Calculated properties

Within r²SCAN, AsRhTe (Pca2$_1$, No. 29) is found to have an average QTAIM charge of Rh of -0.13 e, an average QTAIM charge of As of 0.03 e and an average QTAIM charge of Te of 0.10 e. Within r²SCAN, LaO$_4$Pd$_2$ (I4$_1$/a, No. 88) is found to have a ρ of 7.61 g/cm3. Within r²SCAN, Li$_2$NaNp$_3$Se$_6$ (C2/m, No. 12) is found to have a hole mass along the b-axis of 0.29 m_e, an effective mass of holes at an angle of 22° to [101] of 9.6 m_e and an effective mass of holes at an angle of 19° to [10$\bar{1}$] of 30 m_e. Ge$_2$MnRhSr (I$\bar{4}$m2, No. 119) was studied in r²SCAN, where its average QTAIM charge of Sr equals 1.38 e, its average QTAIM charge of Mn equals 0.58 e, its average QTAIM charge of Rh equals -0.76 e and its average QTAIM charge of Ge equals -0.59 e. LaMgPd$_2$Zn$_2$ (P$\bar{3}$m1, No. 164) was studied in r²SCAN, where its EFG tensor eigenvalue V$_{zz}$ for Zn equals 5.65 ×10²¹ V/m², its asymmetry parameter η of the Zn EFG tensor equals 0.00, its unsigned quadrupole coupling constant (QCC) of Zn equals 16.7 MHz and its frequency of the uppermost Zn NQR line equals 5.00 MHz. Within r²SCAN, AuCTaTi (R3m, No. 160) is found to have a volume-normalized absorption cross section of a small nanosphere in water (400–700 nm) of 15 μm²/μm³ and a volume-normalized absorption cross section of a small nanosphere in water (700–1350 nm) of 4.4 μm²/μm³. AuFeY$_2$ (P4/mmm, No. 123) was studied in r²SCAN, where its reflectivity for light of wavelength 450 nm equals 37 %, its reflectivity for light of wavelength 550 nm equals 43 %, its reflectivity for light of wavelength 633 nm equals 50 % and its reflectivity for light of wavelength 650 nm equals 53 %. Within HSE, C$_{14}$H$_{12}$N$_2$O$_4$SZn (P$\bar{1}$, No. 2) is found to have a calculated minimum vertical gap between the valence and conduction bands of 3.57 eV and a calculated E$_{gap}$ with SO coupling of 3.45 eV.